Simulation summary

baddeleyite-type hafnium oxide, (001) surface, film thickness 13.2 Å by HSE06+D3(BJ) => electron affinity 2.79 eV [observed: HfO2 (phase not stated): electron affinity 2.7 eV]
TiSiO4 (Cmmm), (010) surface, 6.4 Å film by DFT (LDA) => electron affinity 6.94 eV